We ran HISS on an N vacancy with added 2 H near the interface of pseudomorphic Al0.25Ga0.75N on GaN(0001) (1.0 Å into the Al0.25Ga0.75N from interface 1, the Ga face, (0001), of GaN against Al0.25Ga0.75N) (remark: one site in one model; the same calculation in HSE06 missed its lab check) and found that its E_t − E_v (+3/+1), GaN is 1.38 eV and its E_t − E_v (+1/-1), GaN is 3.85 eV.